Computed values

When AgGaMgSe$_{3}$ in C222$_{1}$ (wavelength: 520) is calculated with HSE06 with independent particles, at long wavelengths, the static refractive index (HSE06, independent-particle approximation) is 2.38 and the long-wavelength birefringence in the independent-particle approximation with HSE06 bands is 0.051.